Computed values

Q: What does r2SCAN + SOC give for MnGa (I41/amd)?
A: The orbital moments (spins along c, Mn) is 0.012 μB, the orbital moments (spins along c, Ga) is -0.003 μB, the orbital moments (spins along a, Mn) is 0.011 μB and the orbital moments (spins along a, Ga) is -0.001 μB.

Q: What does r2SCAN + SOC give for Nb14WFe (P4/mmm)?
A: The orbital moments (spins along c, Fe) is 0.059 μB and the orbital moments (spins along a, Fe) is 0.059 μB.

Task: estimate the r2SCAN + SOC result for tetragonal Li₂MnI₄ (No. 121).
Answer: orbital moments (spins along c, Mn) 0.034 μB, orbital moments (spins along c, I) 0.004 μB, orbital moments (spins along a, Mn) 0.027 μB and orbital moments (spins along a, I) 0.004 μB

Task: estimate the r2SCAN + SOC result for K3MnBr5 (I4/mcm).
Answer: orbital moments (spins along c, Mn) 0.012 μB and orbital moments (spins along a, Mn) 0.014 μB

Task: estimate the r2SCAN + SOC result for trigonal CaMn₂I₆ (No. 162).
Answer: orbital moments (spins along c, Mn) 0.026 μB, orbital moments (spins along c, I) 0.003 μB, orbital moments (spins along [1 −1 0], Mn) 0.026 μB and orbital moments (spins along [1 −1 0], I) 0.004 μB

Task: estimate the r2SCAN + SOC result for FePd2Te2 (Ibam).
Answer: orbital moments (spins along a, Te) 0.007 μB and orbital moments (spins along c, Te) 0.020 μB

Q: What does r2SCAN + SOC give for orthorhombic PbBiFeTiO₆ (No. 44)?
A: The orbital moments (spins along b, Fe) is 0.019 μB and the orbital moments (spins along a, Fe) is 0.019 μB.

Q: What does r2SCAN + SOC give for orthorhombic V₁₂FeGa₃ (No. 47)?
A: The orbital moments (spins along c, Fe) is 0.035 μB and the orbital moments (spins along a, Fe) is 0.033 μB.

Task: estimate the r2SCAN + SOC result for trigonal KMnAsCl₆ (No. 149).
Answer: orbital moments (spins along c, Mn) 0.005 μB and orbital moments (spins along a, Mn) 0.005 μB

Task: estimate the r2SCAN + SOC result for Zr3Ti2Co3 (Cmcm).
Answer: orbital moments (spins along c, Ti) 0.001 μB

Task: estimate the r2SCAN + SOC result for tetragonal Hf₂FeNi (No. 123).
Answer: orbital moments (spins along c, Hf) -0.026 μB, orbital moments (spins along c, Ni) 0.017 μB and orbital moments (spins along a, Hf) -0.017 μB

Q: What does r2SCAN + SOC give for orthorhombic V₆Mo₅Fe (No. 71)?
A: The orbital moments (spins along c, Fe) is 0.052 μB and the orbital moments (spins along b, Fe) is 0.053 μB.

Q: What does r2SCAN + SOC give for cubic Cr₆AlSi (No. 200)?
A: The orbital moments (spins along [111], Cr) is -0.007 μB and the orbital moments (spins along [2 −1 −1], Cr) is -0.005 μB.

Q: What does r2SCAN + SOC give for FeCo2 (I4/mmm)?
A: The orbital moments (spins along c, Fe) is 0.052 μB and the orbital moments (spins along a, Fe) is 0.052 μB.

Q: What does r2SCAN + SOC give for tetragonal VNiRhPd (No. 119)?
A: The orbital moments (spins along c, Ni) is 0.051 μB, the orbital moments (spins along c, Rh) is 0.036 μB and the orbital moments (spins along c, Pd) is 0.015 μB.

Task: estimate the r2SCAN + SOC result for TaMnIrPt (Pmmm).
Answer: orbital moments (spins along c, Ir) 0.013 μB